| formula | space group | theory | energy of formation [eV per atom] |
|---|---|---|---|
| Mg2Rh5GeB2 | P4/mbm | PBE | -0.6 |
| KGe3As3 | Pnma | r²SCAN+rVV10 | -0.2 |
| potassium hexafluoroaurate | R-3m | r2SCAN | -1.7 |
| SrDyV2O6 | P-1 | r²SCAN+U | -3.1 |